Computed values

Calculations on Cu4 Mn1 [R-3m] (external pressure of 4.5 GPa) with PBE yield a density of states within about 0.2 eV of the Fermi level of 0.573 states/eV per atom, a spin polarisation near the Fermi level of -20.50 % and a largest spin moment on one atom of 2.321 μB.
With HSE06, we obtain for Al1 Ba4 Sc1 Se10 Y2 [Cm] a computed band gap of 2.39 eV.
With PBE, we obtain for Co4 Si7 Ta4 [I4/mmm] a largest spin moment on one atom of 0.000 μB.
Calculations on Fe13 Mn3 [P4/mmm] (+1.5% equibiaxial strain in (001), other strain components zero) with PBEsol yield a computed band gap of 0.00 eV.
With PBE, we obtain for As1 Ga2 In4 P5 [Pm] (+2% equibiaxial strain in (100), other strain components zero) a mean distance to the nearest neighbour of 2.516 Å, a shortest distance from In to its first shell of neighbours of 2.582 Å and a longest distance from In to its first shell of neighbours of 2.713 Å.
Calculations on Co3 Ni1 Si4 [R3] (-2% isotropic strain within the (0001) plane) with PBEsol (remark: doubtful) yield an energy relative to the unstrained cell of 12.20 meV/atom.
Calculations on Ba2 Mn3 O5 [C2/m] with r2SCAN yield a magnetic moment of 0.00 μB per atom.
Calculations on ordered Sn0.25Ge0.75O2 [P2] (uniaxial [001] strain of -2%) with r2SCAN yield an energy relative to the unstrained cell of 4.487 meV/atom and a uniaxial stress, positive in tension of -7.002 GPa.
Calculations on In1 O3 Sc1 [R32] with WC (remark: doubtful: it includes the strain energy of another functional's geometry) yield a formation energy of -2.60 eV per atom.
Calculations on a two-dimensional (2D) nanosheet of Se2 W1 (in the unit cell of WS2) with HSE06@PBE yield a computed band gap of 1.91 eV.
Calculations on Al2 As5 Ga4 P1 [Cm] (-1.5% isotropic strain within the (100) plane) with PBE0@PBE yield a computed band gap of 2.50 eV.
With PBEsol, we obtain for a two-dimensional (2D) nanosheet of Br4 Fe1 Mn1 (uniaxial ΔL/L0 = +1% along the in-plane direction orthogonal to a shortest lattice vector) a computed band gap of 0.00 eV.